First-principles data

crystal	symmetry	theory	bulk modulus [GPa]
La2Ir2Sn	#15	r²SCAN+rVV10	107